Computed values

With r2SCAN, we obtain for Cr2K5RbO7 (Pc) a largest atomic spin magnetic moment of 1.790 μ_B.